DFT results

[HSE06 + spin-orbit coupling] Sn4GeTe5 [I4]: σ/τ (undoped, 300 K) = 0.0034 ×10¹⁸ per Ω m s, σ/τ (undoped, 600 K) = 0.30 ×10¹⁸ per Ω m s, σ/τ (undoped, 900 K) = 1.9 ×10¹⁸ per Ω m s
[HSE06 + spin-orbit coupling] BiCa2Sr2SbO [I4mm]: ratio of a-axis electrical conductivity to relaxation time at 600 K without doping = 0.00074 ×10¹⁸ per Ω m s, ratio of a-axis electrical conductivity to relaxation time at 900 K without doping = 0.024 ×10¹⁸ per Ω m s, ratio of c-axis electrical conductivity to relaxation time at 600 K without doping = 9.8e-05 ×10¹⁸ per Ω m s, ratio of c-axis electrical conductivity to relaxation time at 900 K without doping = 0.0036 ×10¹⁸ per Ω m s
[r2SCAN + spin-orbit coupling] SrCaZnAs2 [Cmc21] (remark: The undoped crystal's own electrons and holes change the coefficient by 10 μV/K or more up to 10¹⁸ per cm³ at 900 K, and the second set's often at heavier doping and lower temperature too. Those values hang on the gap, and on giving electrons and holes the same relaxation time. r2SCAN usually makes a gap too narrow. HSE06 gives these bands a gap of 1.24 eV): ratio of a-axis electrical conductivity to relaxation time at 600 K without doping = 0.00050 ×10¹⁸ per Ω m s, ratio of a-axis electrical conductivity to relaxation time at 900 K without doping = 0.024 ×10¹⁸ per Ω m s, σ_bb/τ at zero doping and T = 600 K = 0.00011 ×10¹⁸ per Ω m s, σ_bb/τ at zero doping and T = 900 K = 0.0048 ×10¹⁸ per Ω m s, ratio of c-axis electrical conductivity to relaxation time at 600 K without doping = 0.00022 ×10¹⁸ per Ω m s, ratio of c-axis electrical conductivity to relaxation time at 900 K without doping = 0.010 ×10¹⁸ per Ω m s
[r2SCAN + spin-orbit coupling] As2Te2S [R-3m] (remark: The undoped crystal's own electrons and holes change the coefficient by 10 μV/K or more up to 10¹⁸ per cm³ at 600 K and up to 10¹⁹ at 900 K, and the second set's often at heavier doping and lower temperature too. Those values hang on the gap, and on giving electrons and holes the same relaxation time. r2SCAN usually makes a gap too narrow. HSE06 gives these bands a gap of 0.81 eV): σ/τ (undoped, 600 K) = 0.025 ×10¹⁸ per Ω m s, σ/τ (undoped, 900 K) = 0.35 ×10¹⁸ per Ω m s